Simulation summary

Q: What does PET-OMat-S (machine-learned potential) give for tetragonal ordered AlP0.5As0.25Sb0.25 (space group No. 115)?
A: The Voigt–Reuss–Hill shear modulus is 37.70 GPa, the aggregate Young's modulus Y (VRH) is 95.46 GPa, the C11 is 125.9 GPa, the C12 is 26.80 GPa, the C13 is 50.97 GPa and the C33 is 102.9 GPa.

Q: What does PET-MAD-S 1.6 (machine-learned potential) give for orthorhombic K2CuI (space group No. 63)?
A: The Voigt–Reuss–Hill shear modulus is 7.34 GPa, the aggregate Young's modulus Y (VRH) is 17.67 GPa, the Poisson's ratio (Voigt–Reuss–Hill average) is 0.203, the polycrystalline longitudinal elastic wave velocity vl is 2.644 km s⁻¹, the isotropic aggregate VS is 1.614 km s⁻¹ and the elastic-constant Debye temperature TD is 155.7 K.

Task: estimate the PBEsol+U result for rhombohedral BaNiF6 (space group No. 148).
Answer: Voigt–Reuss–Hill shear modulus 9.51 GPa, aggregate Young's modulus Y (VRH) 25.55 GPa, C11 50.20 GPa, C12 20.61 GPa and C13 10.37 GPa

Task: estimate the PET-MAD-S 1.6+D3(BJ) (machine-learned potential) result for monoclinic Ba2Ag5BiSe2S4 (space group No. 12).
Answer: Voigt–Reuss–Hill shear modulus 18.55 GPa, aggregate Young's modulus Y (VRH) 49.86 GPa, maximum zone-centre vibrational frequency of the computational cell 297.3 cm⁻¹, ΔE_mix vs. C2/m Ba2Ag5BiS6 and C2/m Ba2Ag5BiSe6 2.82 meV atom⁻¹, Poisson's ratio (Voigt–Reuss–Hill average) 0.344 and polycrystalline longitudinal elastic wave velocity vl 3.472 km s⁻¹